Computed values

We ran r2SCAN on tetragonal ordered AlAs0.5Sb0.5 [P-4m2] and found that its directionally averaged hole effective mass (harmonic mean) is 0.223 mₑ, its arithmetic mean of the Voigt and Reuss shear moduli is 37.87 GPa, its E_VRH is 94.95 GPa, its elastic modulus C11 is 122.0 GPa and its elastic modulus C12 is 24.17 GPa. When tetragonal BaSrHf2O6 [P4/mmm] (uniaxial strain ∥ [110]: +2.4%) is calculated with PBEsol (remark: doubtful), the directionally averaged hole effective mass (harmonic mean) is 1.216 mₑ and the energy relative to the unstrained structure is 6.025 meV/atom. When cubic Pb2YNbO6 [Fm-3m] is calculated with LDA (remark: doubtful), the directionally averaged hole effective mass (harmonic mean) is 0.754 mₑ. We ran PBEsol on monoclinic Ag3Cu5O4 [Cm] (-1.5% (001) biaxial strain) (remark: doubtful: the gap is so narrow that the bands may be inverted) and found that its directionally averaged hole effective mass (harmonic mean) is 0.522 mₑ.